Formula & Symmetry & System & Functional & Remark & Result & observed \\
\hline
gray selenium (Se) & - & neutral Li_i, 27-atom cell & PBE+D3 & - & calculated largest spacing between adjacent energy levels near the Fermi level 0.385 eV; calculated electronic gap between occupied and empty levels 0.000 eV & undoped Se (P3121): band gap 1.86 eV \\
BrCa2ClH2 & P4mm & S_Cl, 1 in 4 & PBE+D3(BJ) & - & cell parameter a 3.824 Å; c-axis lattice parameter 7.153 Å; ⟨d⟩ from the doped site to its 8 NNs 2.831 Å; volumetric strain based on volume per atom -0.422 % & - \\
IrMo3 & P42/mmc & W_Mo (site 2 of 2), under -1.2% of biaxial strain in the (001) plane, 1 in 24 & DFT (PBEsol) & - & cell parameter a 4.881 Å; c-axis lattice parameter 4.988 Å; ⟨d⟩ from the doped site to its 14 NNs 2.856 Å; volumetric strain based on volume per atom 0.137 % & - \\
Al3Ga2PSb4 & Cm & neutral V_Sb (next to 1 Al and 3 Ga), 30-atom cell, from the pure elements & r2SCAN meta-GGA & - & defect formation enthalpy ΔHf 3.37 eV & - \\
N3Nb2Ta & R32 & (10-10) face, 5.9 Å film & DFT (PBEsol) & - & ⟨dNN⟩ 2.100 Å; film thickness (nucleus to nucleus) 4.214 Å; shortest interatomic distance 2.033 Å & - \\
Cu2InSb & P-6m2 & - & PET-OMat-S (machine-learned potential) & - & atomic volume 19.1 Å^3/atom & - \\
As2BiGa2In & P3m1 & (11-20) face, 4.3 Å film & DFT (PBEsol) & - & electron affinity (EA) 3.69 eV & - \\
Al2GaInSb4 & P222 & Ti_Al (6-fold site), 1 in 8 & MACE-MPA-0 (machine-learned potential) & - & substitution energy -0.29 eV & - \\
Ge4Si & R-3m & P substituting for Si, 1 in 14 & WC & doubtful: it includes the strain energy of another functional's geometry & substitution energy 0.39 eV & - \\
In2S3 & R-3c & (10-11) surface, 8.2 Å film & PW91 & - & electron affinity (EA) 5.33 eV & - \\
GaTe & R3m & isolated sheet, 4 layers & PBE+D3(BJ) & - & cleavage energy 0.32 J m-2 & - \\
GeSiW & C2/m & (001) face, 12.1 Å film & PET-OMAD-S (machine-learned potential) & - & surface energy σ 1.57 J m-2 & - \\
NiSi4Ti & R-3m & - & DFT (PBE) & - & mean density of states in a window of roughly ±0.4 eV centred on EF 0.363 states/eV per atom & - \\
TiNbSi4 & Amm2 & - & DFT (PBE) & - & cell parameter a 3.594 Å; cell parameter along the b axis 3.552 Å; c-axis lattice parameter 13.79 Å & - \\
As2Ga3Sb & P3m1 & Si_Sb (site 2 of 2), 1 in 6 & PET-MAD-S 1.6 (machine-learned potential) & - & substitution energy 0.50 eV & - \\
HfO2 & - & (100)-oriented slab, about 7 Å thick, with Se for the outermost O & DFT (PBEsol) & - & ⟨dNN⟩ 2.168 Å; vertical distance between the top and bottom atoms 7.788 Å; distance from a substituent to the closest unsubstituted atom of the slab 2.647 Å & - \\
CoMoSi & F-43m & - & optB86b-vdW & doubtful & mean density of states in a window of roughly ±0.4 eV centred on EF 1.067 states/eV per atom; near-EF spin polarization 22.85 % & - \\
NbO & Pm-3m & B_O, 1 in 12 & DFT (PBE) & - & mean density of states in a window of roughly ±0.4 eV centred on EF 0.334 states/eV per atom & - \\
GeSSe & P-3m1 & neutral S vacancy, 54-atom cell, from the pure elements & PET-OMat-S (machine-learned potential) & doubtful: it includes the strain energy of another functional's geometry & defect formation enthalpy ΔHf 0.87 eV & - \\
zinc-blende BP & F-43m & - & GW (G0W0@PBEsol) & - & calculated band gap 1.81 eV & band gap 2.0 eV (298 K) \\
Ta & Im-3m & (111) surface, 13.3 Å film & DFT-LDA & doubtful: it includes the strain energy of another functional's geometry & surface energy σ 3.07 J m-2 & Ta (bcc, Im-3m): mean surface energy 2.9 J/m² (value for 0 K) \\
β-tin-type InSb & I-4m2 & (100) surface, 9.0 Å film & DFT (PBE) & - & ⟨dNN⟩ 3.037 Å; film thickness (nucleus to nucleus) 6.195 Å; shortest interatomic distance 3.004 Å & - \\
CuLaOS & P-6m2 & (11-20) face, 8.0 Å film & HSE06 hybrid DFT & - & calculated minimum direct energy gap 2.953 eV & bulk CuLaOS (ZrCuSiAs type, P4/nmm): band gap 3.1 eV (direct) \\
InO3Sc & R-3 & - & DFT-LDA & without LO-TO splitting & highest Γ-point phonon frequency 634 cm-1 & - \\
AlGaN2 & R3m & (11-20) face, 7.8 Å film & DFT (PBEsol) & - & surface energy σ 2.19 J m-2 & - \\
Al2GeO7Si & Cm & (010) face, 3.9 Å film & r2SCAN meta-GGA & - & ⟨dNN⟩ 1.745 Å; film thickness (nucleus to nucleus) 2.883 Å; shortest interatomic distance 1.675 Å & - \\
As2Ga4In3P5 & Cm & - & r2SCAN meta-GGA & - & formation energy per atom -0.42 eV/atom & - \\
Cr2CuSe4 & I41/amd & - & AM05 & - & mean density of states in a window of roughly ±0.4 eV centred on EF 0.354 states/eV per atom; near-EF spin polarization 66.79 %; maximum site-projected spin moment 2.805 μB & Cr2CuSe4 (spinel, Fd-3m): ordered moment 2.8079 μB (for Cr, 4.2 K, B site) \\
Ge7C & P3m1 & neutral C-on-Ge antisite (site 3 of 7), 32-atom cell & r2SCAN meta-GGA & - & mean density of states in a window of roughly ±0.4 eV centred on EF 0.115 states/eV per atom & - \\
Ba2O9SrTi3 & P3m1 & - & MACE-MPA-0 (machine-learned potential) & - & formation energy per atom -3.25 eV/atom & - \\
GeNiPdSi & Pmn21 & As_Si, 1 in 8 & DFT (PBE) & - & mean density of states in a window of roughly ±0.4 eV centred on EF 0.338 states/eV per atom & - \\
CGe & R-3m & - & DFT (PBE) & - & cell parameter a 3.253 Å; c-axis lattice parameter 16.53 Å; theoretical density 5.567 g cm⁻³; ⟨dNN⟩ 1.791 Å; shortest interatomic distance 1.567 Å & - \\